Simulation summary

LDA run on Ca4PoTe3 in Pm-3m finished: hole eff. mass (directional harmonic avg.) = 0.257 m_0, modulus of rigidity (Hill average) = 28.35 GPa, Young's modulus E in the Hill approximation = 69.81 GPa, highest zone-center phonon frequency of the computed cell = 183.5 cm⁻¹, CaPo–CaTe mixing energy (Fm-3m endmembers as reference) = 4.563 meV atom⁻¹, Poisson's ratio from the Hill-averaged bulk and shear moduli = 0.231
BLYP run on RhRbS2 in No. 166 finished: hole eff. mass (directional harmonic avg.) = 1.162 m_0
r2SCAN run on PbMg2S3 in No. 164 finished: hole eff. mass (directional harmonic avg.) = 0.422 m_0
mTASK run on AuLi4I2Cl in No. 10 (remark: doubtful) finished: hole eff. mass (directional harmonic avg.) = 0.717 m_0
r2SCAN run on Al2BiScO6 in No. 146 finished: hole eff. mass (directional harmonic avg.) = 1.600 m_0, modulus of rigidity (Hill average) = 102.9 GPa, Young's modulus E in the Hill approximation = 257.9 GPa, highest zone-center phonon frequency of the computed cell = 737.5 cm⁻¹, BiAlO3–ScAlO3 mixing energy (R3c endmembers as reference) = 44.00 meV atom⁻¹, Poisson's ratio from the Hill-averaged bulk and shear moduli = 0.254
optB88-vdW run on CuLi2PS4 in No. 82 finished: hole eff. mass (directional harmonic avg.) = 1.307 m_0
r²SCAN+D3(BJ) run on Au4RbKCs2Se4 in No. 44 finished: hole eff. mass (directional harmonic avg.) = 0.868 m_0
HLE17 run on BaAsO3 in No. 225 (remark: doubtful) finished: hole eff. mass (directional harmonic avg.) = 0.769 m_0
r2SCAN run on Hg2Zn3S2Se3 in R3m (remark: doubtful: the gap is so narrow that the bands may be inverted) finished: hole eff. mass (directional harmonic avg.) = 0.173 m_0
r2SCAN run on Al4CdSb4Te in No. 160 finished: hole eff. mass (directional harmonic avg.) = 0.221 m_0
PBEsol run on SnPb2MgTe4 in No. 12 finished: hole eff. mass (directional harmonic avg.) = 0.139 m_0, modulus of rigidity (Hill average) = 24.63 GPa, Young's modulus E in the Hill approximation = 62.74 GPa, Poisson's ratio from the Hill-averaged bulk and shear moduli = 0.273, polycrystalline longitudinal sound velocity = 3.322 km s⁻¹
LAK run on AlAuZr in No. 216 finished: hole eff. mass (directional harmonic avg.) = 0.340 m_0
PBEsol run on ScBS3 in No. 167 finished: hole eff. mass (directional harmonic avg.) = 0.528 m_0, modulus of rigidity (Hill average) = 33.05 GPa, Young's modulus E in the Hill approximation = 86.89 GPa, elastic stiffness constant C11 = 145.6 GPa, elastic stiffness constant C12 = 68.75 GPa
HSE06 run on SrBa3O8 in No. 44 (remark: doubtful) finished: hole eff. mass (directional harmonic avg.) = 2.221 m_0
mBEEF run on BiYOS2 in No. 46 finished: hole eff. mass (directional harmonic avg.) = 0.659 m_0
LAK run on AlScYN3 in No. 156, +1% [0001] uniaxial strain finished: hole eff. mass (directional harmonic avg.) = 0.451 m_0, E_strained − E_unstrained = 1.506 meV atom⁻¹, uniaxial stress (+ tensile, − compressive) = 4.162 GPa
TASK run on Ba2Mg2SiGe in Pmc21 finished: hole eff. mass (directional harmonic avg.) = 0.307 m_0
PBEsol run on ScSrTe3 in No. 12 (remark: doubtful) finished: hole eff. mass (directional harmonic avg.) = 0.517 m_0
LDA run on RbGeH2 in No. 5 finished: hole eff. mass (directional harmonic avg.) = 1.749 m_0
PBEsol run on VLi2KSe4 in No. 121 finished: hole eff. mass (directional harmonic avg.) = 0.666 m_0, modulus of rigidity (Hill average) = 9.16 GPa, Young's modulus E in the Hill approximation = 24.44 GPa, elastic stiffness constant C11 = 46.68 GPa, elastic stiffness constant C12 = 23.24 GPa, elastic stiffness constant C13 = 16.92 GPa
r2SCAN run on AlGa3In2P2As4 in No. 1 finished: hole eff. mass (directional harmonic avg.) = 0.207 m_0, highest zone-center phonon frequency of the computed cell = 394.5 cm⁻¹, Ga5AlP2As4–In5AlP2As4 mixing energy (R3 endmembers as reference) = 12.89 meV atom⁻¹
HSE06+D3(BJ) run on SOBr2 in P21/m (remark: doubtful) finished: hole eff. mass (directional harmonic avg.) = 3.704 m_0
PBEsol run on B5Bi2As2Sb in No. 160 finished: hole eff. mass (directional harmonic avg.) = 0.185 m_0, modulus of rigidity (Hill average) = 84.26 GPa, Young's modulus E in the Hill approximation = 199.1 GPa, elastic stiffness constant C11 = 222.8 GPa, elastic stiffness constant C12 = 47.83 GPa
rev-vdW-DF2 run on CdSrBaSb2 in No. 36 finished: hole eff. mass (directional harmonic avg.) = 0.197 m_0